Computed values

Task: estimate the DFT-r2SCAN result for a H interstitial in LuPt2Si2 in P4/nmm, No. 129.
Answer: E_bind (single H interstitial) -0.61 eV, effective volume of one added hydrogen atom 1.8 Å^3 and net spin moment change of the simulation cell after inserting one hydrogen atom 0.00 μB

Task: estimate the DFT-r2SCAN result for a H interstitial in Gd5Pt2Sb in I4/mcm, No. 140.
Answer: E_bind (single H interstitial) 0.96 eV, effective volume of one added hydrogen atom 1.1 Å^3 and net spin moment change of the simulation cell after inserting one hydrogen atom -0.81 μB

Q: What does DFT-r2SCAN give for a H interstitial in ScNi3 in P63/mmc, No. 194?
A: The E_bind (single H interstitial) is 0.01 eV, the effective volume of one added hydrogen atom is 3.0 Å^3 and the net spin moment change of the simulation cell after inserting one hydrogen atom is -0.65 μB.

Q: What does DFT-r2SCAN give for a H interstitial in SmTh2Al6 in P6/mmm, No. 191 (remark: 4f moments left out)?
A: The E_bind (single H interstitial) is 0.35 eV, the effective volume of one added hydrogen atom is -1.1 Å^3 and the net spin moment change of the simulation cell after inserting one hydrogen atom is 0.00 μB.

Task: estimate the DFT-r2SCAN result for a H interstitial in ordered Ta0.8Nb0.2C in R-3m, No. 166.
Answer: E_bind (single H interstitial) -1.78 eV, effective volume of one added hydrogen atom 3.6 Å^3 and net spin moment change of the simulation cell after inserting one hydrogen atom 0.00 μB

Task: estimate the DFT-r2SCAN result for a H interstitial in DyRu2SiC in Cmcm, No. 63 (remark: 4f moments left out).
Answer: E_bind (single H interstitial) -0.27 eV, effective volume of one added hydrogen atom 2.4 Å^3 and net spin moment change of the simulation cell after inserting one hydrogen atom 0.00 μB

Q: What does DFT-r2SCAN give for a H interstitial in SmAu4Al8 in I4/mmm, No. 139 (remark: 4f moments left out)?
A: The E_bind (single H interstitial) is -0.27 eV, the effective volume of one added hydrogen atom is 11.1 Å^3 and the net spin moment change of the simulation cell after inserting one hydrogen atom is 0.00 μB.

Q: What does DFT-r2SCAN give for interstitial H in LaNiIn in P-62m?
A: The E_bind (single H interstitial) is 0.57 eV, the effective volume of one added hydrogen atom is 3.9 Å^3 and the net spin moment change of the simulation cell after inserting one hydrogen atom is 0.00 μB.